BaSrZr2O6 [Fm-3m]
functional: MACE-MPA-0 (machine-learned potential)
Poisson's ratio (Voigt–Reuss–Hill average): 0.262
v_L (polycrystal): 6.968 km/s
S-wave velocity of the polycrystalline material: 3.958 km/s
Debye temperature derived from elastic moduli: 530.0 K

W3S4Se2, Sb substituting for Se in a sheet, 12.5% Sb
functional: r²SCAN
calculated maximum bandgap in the neighbourhood of the Fermi energy: 1.689 eV
calculated energy separation between the highest filled and lowest empty states: 0.000 eV